{"formula": "NiAs-type CrTe", "case": "+2% biaxial strain in the (0001) plane", "xc": "DFT (r2SCAN)", "remark": "not the ground state", "density of states within about 0.2 eV of the Fermi energy [states/eV per atom]": 1.082, "mean Fermi velocity ⟨vF⟩ [10⁵ m/s]": 3.281, "maximum local spin moment [μ_B]": 3.750, "expt.": "unstrained CrTe (NiAs type, P63/mmc): ordered moment 2.45 μB (for Cr)"}
{"formula": "ordered Nb0.5Ta0.5", "sg": "Cmmm", "case": "on the lattice of NbW", "xc": "LAK", "total DOS at the Fermi energy [states/eV per atom]": 1.250, "mean Fermi velocity ⟨vF⟩ [10⁵ m/s]": 5.924}
{"formula": "L21 MnNi2Ge", "xc": "DFT (PBEsol)", "B0 [GPa]": 186}
{"formula": "WMo3N4", "sg": "P-3m1", "case": "-2% uniaxial strain along [1-100]", "xc": "DFT (LDA)", "unit-cell edge length a [Å]": 2.778, "unit-cell edge length c [Å]": 11.30, "density [g/cc]": 11.45, "mean distance to the closest neighbouring atom [Å]": 2.138, "minimum distance from N to its nearest neighbors [Å]": 2.133, "maximum first-shell bond length around nitrogen [Å]": 2.159}
{"formula": "HfZr2N3", "sg": "P6_3/mmc", "xc": "PET-OMat-S (machine-learned potential)", "lowest q = 0 optical phonon frequency ν_opt (minus sign if imaginary) [cm⁻¹]": 62.47}
{"formula": "ScNbC2", "sg": "R-3m", "case": "-1% biaxial strain in the (0001) plane", "xc": "MACE-MPA-0 (machine-learned potential)", "cell volume per atom [Å3/atom]": 11.8}
{"formula": "ordered Hf0.5Zr0.5Cl4", "sg": "P2", "xc": "DFT (LDA)", "remark": "doubtful: it includes the strain energy of another functional's geometry", "E_f [eV atom⁻¹]": -2.02}
{"formula": "half-Heusler HfNiSi", "xc": "DFT (PBE)", "remark": "without LO-TO splitting", "top zone-centre optical mode [cm⁻¹]": 297}